DFT results

r²SCAN predicts that an As dangling bond (backed by two Ga) with Se in place of the As near the interface of Al2O3 on As-terminated GaAs(001) (0.7 Å below the upper Al2O3/As-terminated GaAs(001) interface (interface 1), in the GaAs) (remark: one site in one model; not checked against measurements) has a passivation reaction energy (negative if exothermic) exchanging atoms with trigonal Se and grey As (Fermi level at mid-gap of GaAs) of -1.09 eV.